Simulation summary

r2SCAN+rVV10 predicts that ScCaSb [P4/nmm, no. 129] has an occupation n_3d per Sc atom of 2.0, an E_F-referenced center of mass of the occupied Sc 3d partial DOS of -1.12 eV, an occupation n_5s per Sb atom of 1.7, an E_F-referenced center of mass of the occupied Sb 5s partial DOS of -9.66 eV, an occupation n_5p per Sb atom of 4.5 and an E_F-referenced center of mass of the occupied Sb 5p partial DOS of -2.85 eV.
DFT-r2SCAN gives PtNi2LaB [Imma, no. 74] an occupation n_5d per Pt atom of 8.8, an E_F-referenced center of mass of the occupied Pt 5d partial DOS of -3.94 eV, an occupation n_2p per B atom of 2.7 and an E_F-referenced center of mass of the occupied B 2p partial DOS of -4.37 eV.
DFT-r2SCAN predicts that Al2Pd2La [I4/mmm, no. 139] has an occupation n_3p per Al atom of 2.1 and an E_F-referenced center of mass of the occupied Al 3p partial DOS of -3.10 eV.
r2SCAN+rVV10 predicts that C4H5O2N3 [P21, no. 4] has an occupation n_2p per N atom of 3.6 and a N 2p-band center vs. VBM (occupied states) of -6.06 eV.